## In4SiO8 [C2/m]
DFT-PBEsol results
electron effective mass: 0.23 m₀

## CoPS [Pmn21]
DFT-r2SCAN results
harmonic average of the effective mass of holes over crystal directions: 0.375 m₀
median energy of optical transitions: 3.355 eV
energy per atom referenced to the Pca21 structure: 0.300 meV atom⁻¹

## CoReS4 [Cmmm]
DFT (LDA) results
formation enthalpy: -0.4 eV/atom

## W6Mo3Cr3C7N5 [P1]
DFT-r2SCAN results
calculated band gap Eg: 0.0 eV

## hcp Mn, at 10 GPa, starting from hcp
MS1 results
density of electronic states g(E) within roughly 0.2 eV on either side of the Fermi level: 1.198 states/eV per atom
enthalpy with the P63/mmc phase taken as zero: 25.32 meV atom⁻¹

## Pb4CaTe5 [R-3m]
TM results
calculated band gap Eg: 1.1 eV

## ordered Al0.5Ga0.5N [P-3m1]
SevenNet-l3i5 (machine-learned potential) results
compression modulus: 243 GPa

## YRu4Sn6 [I-42m]
AM05 results
density of electronic states g(E) within roughly 0.4 eV on either side of the Fermi level: 0.582 states/eV per atom

## NbSnS4 [P2/m], on the lattice of NbPtS4
MS-B86bl results
density of electronic states g(E) within roughly 0.2 eV on either side of the Fermi level: 0.441 states/eV per atom

## AlGaS2Se [Cmc21]
r2SCAN+D3(BJ) results
harmonic average of the effective mass of holes over crystal directions: 0.826 m₀
median energy of optical transitions: 6.516 eV

## La5Ag4Sn [P4/mmm], applied [110]–[001] shear of +3.38%
DFT-r2SCAN results
density of electronic states g(E) within roughly 0.2 eV on either side of the Fermi level: 0.893 states/eV per atom
E_strained − E_unstrained: 2.033 meV atom⁻¹
shear stress component: 0.676 GPa

## Sr2IrRhZn4 [Amm2], applied [001]–[100] shear of +3.38%
DFT-r2SCAN results
⟨dNN⟩: 2.676 angstrom
smallest first-neighbour distance of iridium: 2.539 angstrom
longest Ir bond length in the first coordination shell: 2.562 angstrom